SrRh4Bi12 (Im-3); r2SCAN+rVV10 (remark: metallic, and in good metals electrons carry most of the heat); bulk over shear modulus 2.22; longitudinal sound speed 3.46 km/s; transverse sound speed 1.83 km/s; mean sound speed 2.05 km/s; Debye temperature 203 K; minimum lattice thermal conductivity 0.44 W/(m K)
monoclinic Sc2Pd5Au5 (C2/m, #12); r2SCAN meta-GGA (remark: metallic, and in good metals electrons carry most of the heat); bulk over shear modulus 3.31; longitudinal sound speed 4.01 km/s; transverse sound speed 1.86 km/s; mean sound speed 2.10 km/s; Debye temperature 245 K; minimum lattice thermal conductivity 0.66 W/(m K)
rhombohedral SnGeTe2 (R-3m, #166); r2SCAN+rVV10; bulk over shear modulus 1.30; longitudinal sound speed 3.98 km/s; transverse sound speed 2.45 km/s; mean sound speed 2.71 km/s; Debye temperature 263 K; minimum lattice thermal conductivity 0.52 W/(m K)
monoclinic Co4Al5Si (C2/m, #12); r2SCAN meta-GGA (remark: metallic, and in good metals electrons carry most of the heat); bulk over shear modulus 1.78; longitudinal sound speed 7.44 km/s; transverse sound speed 4.22 km/s; mean sound speed 4.69 km/s; Debye temperature 594 K; minimum lattice thermal conductivity 1.6 W/(m K)
Ca2Rh2Sn (C2/c); r2SCAN meta-GGA (remark: metallic, and in good metals electrons carry most of the heat); bulk over shear modulus 2.40; longitudinal sound speed 4.40 km/s; transverse sound speed 2.28 km/s; mean sound speed 2.55 km/s; Debye temperature 270 K; minimum lattice thermal conductivity 0.63 W/(m K)
monoclinic Ti5C4O (C2/m, #12); r2SCAN meta-GGA (remark: metallic, and in good metals electrons carry most of the heat); bulk over shear modulus 1.33; longitudinal sound speed 10.1 km/s; transverse sound speed 6.19 km/s; mean sound speed 6.83 km/s; Debye temperature 942 K; minimum lattice thermal conductivity 2.7 W/(m K)
hexagonal Zr4GeC3 (P63/mmc, #194); r2SCAN meta-GGA (remark: metallic, and in good metals electrons carry most of the heat); bulk over shear modulus 1.42; longitudinal sound speed 7.31 km/s; transverse sound speed 4.40 km/s; mean sound speed 4.87 km/s; Debye temperature 589 K; minimum lattice thermal conductivity 1.5 W/(m K)
monoclinic KBS4O14 (Cc, #9); r2SCAN meta-GGA; bulk over shear modulus 1.81; longitudinal sound speed 3.08 km/s; transverse sound speed 1.73 km/s; mean sound speed 1.93 km/s; Debye temperature 235 K; minimum lattice thermal conductivity 0.61 W/(m K)